Simulation summary

r2SCAN on r2SCAN+rVV10 geometries predicts that intact adsorbed benzaldehyde on OH-terminated α-cristobalite SiO2(101) bearing 4.9 single Si–OH groups per square nanometer (adsorbed at an areal density of 0.61/nm²) has a shift of the vacuum level by the adsorbate (relative to the adsorbate-free surface) of -0.47 eV.